DFT results

rev-vdW-DF2 run on Cl in place of one Ti atom 2.2 Å below the TiN(100) surface, Cl relaxes off the site (remark: metastable, as the impurity lies over 1 eV lower away from the site) finished: height of Cl above the clean surface's top atoms = -2.58 Å, displacement of Cl from the lattice site = 0.80 Å, distance from Cl to the nearest N = 2.20 Å, distance from Cl to the nearest Ti = 2.30 Å, Bader charge of Cl = -0.41 e, largest displacement of a host atom = 0.54 Å
rev-vdW-DF2 run on Cl_Mo in Mo3Si(110) (Si-terminated, site depth 4.1 Å) finished: height of Cl above the clean surface's top atoms = -4.26 Å, displacement of Cl from the lattice site = 0.71 Å, distance from Cl to the nearest Mo = 2.37 Å, distance from Cl to the nearest Si = 2.55 Å, Bader charge of Cl = -0.76 e, largest displacement of a host atom = 0.38 Å
rev-vdW-DF2 run on chlorine substituted for one ruthenium atom 4.2 Å beneath the CsCl-type RuSi(110) surface terminated by both ruthenium and silicon finished: height of Cl above the clean surface's top atoms = -3.49 Å, displacement of Cl from the lattice site = 0.75 Å, distance from Cl to the nearest Si = 2.32 Å, distance from Cl to the nearest Ru = 2.46 Å, Bader charge of Cl = -0.79 e, largest displacement of a host atom = 0.31 Å
rev-vdW-DF2 run on Cl substituting for one Ru atom in the first layer of the Ru(0001) surface, Cl relaxes off the site finished: height of Cl above the clean surface's top atoms = 1.68 Å, displacement of Cl from the lattice site = 2.22 Å, distance from Cl to the nearest Ru = 2.37 Å, Bader charge of Cl = -0.44 e, largest displacement of a host atom = 0.09 Å
rev-vdW-DF2 run on Cl in place of one Cu atom 5.4 Å below the Cu(100) surface finished: height of Cl above the clean surface's top atoms = -5.28 Å, displacement of Cl from the lattice site = 0.08 Å, distance from Cl to the nearest Cu = 2.59 Å, Bader charge of Cl = -0.55 e, largest displacement of a host atom = 0.17 Å
rev-vdW-DF2 run on Cl in place of one Pt atom 2.3 Å below the Pt(111) surface finished: height of Cl above the clean surface's top atoms = -2.39 Å, displacement of Cl from the lattice site = 0.57 Å, distance from Cl to the nearest Pt = 2.46 Å, Bader charge of Cl = -0.20 e, largest displacement of a host atom = 0.16 Å
rev-vdW-DF2 run on interstitial Cl atom beneath the RuAl(100) surface with Al termination, 1.4 Cl atoms/nm², most stable site 2.15 to 4.3 Å deep finished: height of Cl above the clean surface's top atoms = -4.19 Å, distance from Cl to the nearest Al = 2.12 Å, distance from Cl to the nearest Ru = 2.23 Å, Bader charge of Cl = -1.01 e
rev-vdW-DF2 run on one Cl atom replacing one Si atom 5.1 Å under the Si-terminated (011) face of PtSi, axes b < a < c finished: height of Cl above the clean surface's top atoms = -5.04 Å, displacement of Cl from the lattice site = 0.45 Å, distance from Cl to the nearest Pt = 2.54 Å, Bader charge of Cl = -0.40 e, largest displacement of a host atom = 0.66 Å
rev-vdW-DF2 run on substitutional Cl at a lattice site 0.7 Å below the stepped Rh(211) surface, Cl relaxes off the site (remark: metastable, as the impurity lies lower away from the site) finished: height of Cl above the clean surface's top atoms = 0.79 Å, displacement of Cl from the lattice site = 2.38 Å, distance from Cl to the nearest Rh = 2.36 Å, Bader charge of Cl = -0.39 e, largest displacement of a host atom = 0.10 Å
rev-vdW-DF2 run on Cl substituting for one Ti atom 4.5 Å beneath the Si-terminated (021) surface of C49-TiSi2, axes a < c < b, Cl relaxes off the site (remark: the real surface would probably be partly covered by its own adatoms; a host atom moved far off its site) finished: height of Cl above the clean surface's top atoms = -3.33 Å, displacement of Cl from the lattice site = 1.17 Å, distance from Cl to the nearest Si = 2.41 Å, Bader charge of Cl = -0.78 e, largest displacement of a host atom = 1.31 Å
rev-vdW-DF2 run on Al-terminated Al3Ti(110) with one Al atom in the surface plane replaced by Cl, Cl relaxes off the site finished: height of Cl above the clean surface's top atoms = 1.13 Å, displacement of Cl from the lattice site = 1.94 Å, distance from Cl to the nearest Al = 2.22 Å, distance from Cl to the nearest Ti = 2.63 Å, Bader charge of Cl = -0.82 e, largest displacement of a host atom = 0.21 Å
rev-vdW-DF2 run on Cl-substituted tetragonal MoSi2(112) (Si-terminated, one Si → Cl, site depth 0.5 Å), Cl relaxes off the site finished: height of Cl above the clean surface's top atoms = 0.94 Å, displacement of Cl from the lattice site = 1.84 Å, distance from Cl to the nearest Si = 2.22 Å, distance from Cl to the nearest Mo = 2.60 Å, Bader charge of Cl = -0.68 e, largest displacement of a host atom = 0.28 Å